Calculated properties

Cr2Co2SiGe (P-6m2), 1 + 1 superlattice by PBEsol → net moment 0.68 μB/atom
ZrTiMn2Co2Ga2 (P-4m2), 1 + 1 superlattice by r2SCAN → net moment 1.10 μB/atom
TiVMo2Se4Te4 (P3m1), 2 + 2 superlattice by HSE06 → net moment 0.09 μB/atom
Cs2NiRhS4 (P2/m), 1 + 1 superlattice by r2SCAN+rVV10 → net moment 0.12 μB/atom
Fe2Co4AlGa (P4/nmm), 2 + 2 superlattice by TASK → net moment 1.34 μB/atom
KRbTiCl5 (Pmmm), 1 + 1 superlattice by PBEsol → net moment 0.12 μB/atom
Fe2CoPt (I4/mmm) by WC → net moment 1.81 μB/atom
ordered Hf0.5Ti0.5Br3 (P-31m) by LDA (remark: doubtful: the k-mesh, or the interpolation on it, may be too coarse) → net moment 0.07 μB/atom
MnPd2Ge (Cmcm) by MGGAC → net moment 1.10 μB/atom; vs measured: MnPd2Ge (L21, Fm-3m): saturation moment per atom = 0.8 μB (spontaneous magnetisation at 4.2 or 5 K)
MnS2 (manganese disulfide) (P-3m1) by mBEEF → net moment 1.00 μB/atom
MnCu5 (Amm2) by r2SCAN+rVV10 (remark: not the ground state) → net moment 0.70 μB/atom
AgAuCu2Co2Sn2 (Pmmm), 2 + 2 superlattice by vdW-DF-cx → net moment 0.08 μB/atom
Sc2Ru3Co (R-3m) by BEEF-vdW → net moment 0.11 μB/atom
rutile-type cobalt(II) fluoride by v2-sregTM → net moment 1.00 μB/atom
Co8N (Fm-3m) by SOGGA → net moment 1.23 μB/atom
Co6NiPt (P4/mmm), 2 + 2 superlattice by PBEsol → net moment 1.36 μB/atom
Os2MnCoSn8 (P4212), 2 + 2 superlattice by r2SCAN → net moment 0.30 μB/atom
Fe3Pd4Ni (I4/mmm) by r2SCAN → net moment 1.48 μB/atom
Hf2Ti2Fe3Ir (P4mm), 2 + 2 superlattice by BEEF-vdW (remark: doubtful: the cells may be in different spin or electronic states, so their differences needn't come from the stated change) → net moment 0.02 μB/atom
TiMn2B (Cmcm) by PBEsol → net moment 0.11 μB/atom
MnFeNi4GaSi (P4/mmm), 3 + 3 superlattice by PBEsol → net moment 0.87 μB/atom
Ti2GaZn3 (R-3m) by PBEsol+SOC → net moment 0.23 μB/atom
Mn2Ga2Se5, freestanding sheet, two layers, turned 180°, Se over a deeper Se by r2SCAN+rVV10 → net moment 1.11 μB/atom
Ti6CN2 (P-31m) by HSE06 (remark: doubtful) → net moment 0.21 μB/atom
CoSeS (Pmn21) by r2SCAN → net moment 0.33 μB/atom
LaCo (P63/mmc) by MVS (remark: doubtful) → net moment 0.25 μB/atom
Co2Cu3Pd3 (Pmmn), 2 + 2 superlattice by HSE06 → net moment 0.61 μB/atom
LaAmI6 (P-6), 1 + 1 superlattice by PBEsol+U → net moment 0.76 μB/atom
WPt2Co (Ama2) by PBEsol → net moment 0.15 μB/atom
Ta2RhAuCo2Cd2 (P-4m2), 1 + 1 superlattice by MS-B86bl (remark: doubtful) → net moment 0.08 μB/atom
Ta8MnFeP2 (P422), 1 + 1 superlattice by PBEsol+SOC → net moment 0.08 μB/atom
MnCo2Sn (P4/mmm) by HSE03 → net moment 1.73 μB/atom; vs measured: MnCo2Sn (L21): saturation moment per atom = 1.27 μB (spontaneous magnetisation at 4.2 or 5 K)